Calculations on C3Cr2Y2 (C2/m) with MACE-MPA-0 (machine-learned potential) yield a cell volume per atom of 13.4 Å³/atom.
With GGA-PBEsol, we obtain for the (010) surface of Hf3Ti2C5 (Immm) (4.5 Å film) a near-Fermi-level density of states (DOS, window half-width ≈ 0.2 eV) of 0.196 states/eV per atom.
Calculations on the (010) surface of Ti5Sb (Cmmm) (13.0 Å film) with SCAN+rVV10 yield a near-Fermi-level density of states (DOS, window half-width ≈ 0.2 eV) of 1.456 states/eV per atom.
With HSE06, we obtain for Au3CoNi2Sn6 (C2/m) (remark: doubtful: it includes the strain energy of another functional's geometry) a formation energy per atom of -0.15 eV per atom.
Calculations on the Ag3Al5(010) surface (Cm) (film 4.4 angstroms in thickness) with HSE06 (remark: doubtful: it includes the strain energy of another functional's geometry) yield a surface energy per unit area of 0.93 J/m².
Calculations on the Cu4Hf2Ni3(001) surface (C2/m) (film 18.1 angstroms in thickness) with r²SCAN yield a surface energy per unit area of 1.82 J/m².
With rev-vdW-DF2, we obtain for lead(II) oxide (Pnma) a direction-averaged hole mass mh (harmonic mean) of 2.759 m_e.
With GGA-PBEsol, we obtain for a neutral P vacancy (site 1 of 4) in InGa2P2As (P3m1) (36-atom cell, from the pure elements) an energy of formation of 3.24 eV.
With PBEsol+U, we obtain for Ni substituting for Sn in Sn2TiO4 (P42/mbc) (1 in 8) a total spin moment per cell of 2 μ_B and a highest spin moment of any atom of 1.743 μ_B.
With GAM, we obtain for a neutral iodine vacancy defect in copper(I) tetraiodomercurate(II) (P-42m) (28-atom cell, μi = μi(pure element)) (remark: doubtful: it includes the strain energy of another functional's geometry) an energy of formation of 1.04 eV.
With GGA-PBEsol, we obtain for LaLu3O6 (Cm) a bulk modulus B of 139 GPa.
With BLYP, we obtain for the (010) surface of Ag2AsSe3 (Imm2) (12.0 Å film) a workfunction of 4.87 eV.
Calculations on Pd6InSb (P-6m2) with MACE-MPA-0 (machine-learned potential) yield an elastic modulus C44 of 25.68 GPa, a polycrystalline Poisson's ratio ν (Hill average) of 0.381, a longitudinal acoustic velocity (polycrystalline average) of 4.087 km s⁻¹, a transverse sound velocity vt of the polycrystalline aggregate of 1.794 km s⁻¹ and a Debye temperature ΘD from the average sound velocity of 236.5 K.
With GGA-PBEsol, we obtain for the NbSc2Zn(110) surface (P4/mmm) (film 6.5 angstroms in thickness) a workfunction of 3.64 eV.
With r²SCAN, we obtain for a neutral silicon vacancy defect in Han purple (I4/mmm) (calculated in a cell of 40 atoms) a total spin moment per cell of 0.000 μ_B and a highest spin moment of any atom of 0.161 μ_B.
With r²SCAN, we obtain for a neutral Zn vacancy (site 4 of 4) in Cd2Zn4S3Se3 (P3m1) (48-atom cell) (remark: doubtful) a total spin moment per cell of 0.216 μ_B and a highest spin moment of any atom of 0.028 μ_B.
Calculations on Hf substituting for Sc (14-fold site) in Sc3GeN (Cmcm) (1 in 18) with MACE-MPA-0 (machine-learned potential) yield a ΔE_sub of 0.07 eV.
With rVV10, we obtain for the (100) surface of CaRh2GeP (I4mm) (4.0 Å film) a workfunction of 4.27 eV.
With rVV10, we obtain for a sheet of TaTe2 (R3m) (2 layers) a workfunction of 5.07 eV.
With LDA, we obtain for the Fe4MnNi(010) surface (Amm2) (film 7.1 angstroms in thickness) a net magnetization of 2.12 μB/atom.
Calculations on PtRh2 (P-3m1) with r²SCAN yield a near-Fermi-level density of states (DOS, window half-width ≈ 0.2 eV) of 1.517 states/eV per atom and an average electron speed at the Fermi level of 4.287 10⁵ m/s.
With HSE06, we obtain for the Co5Pt2(100) surface (C2/m) (film 8.0 angstroms in thickness) a calculated band gap of 0.00 eV.
Calculations on the As2Ga2InSb(010) surface (Cm) (film 6.3 angstroms in thickness) with WC yield a calculated band gap of 0.33 eV.
With GGA-PBEsol, we obtain for C2SeTeZr4 (P-6m2) a near-Fermi-level density of states (DOS, window half-width ≈ 0.2 eV) of 0.220 states/eV per atom, a shear modulus (VRH average) of 106.6 GPa, an isotropic Young's modulus in the Voigt–Reuss–Hill (VRH) scheme of 260.7 GPa, an elastic modulus C11 of 273.2 GPa, an elastic modulus C12 of 83.29 GPa and an elastic modulus C13 of 102.1 GPa.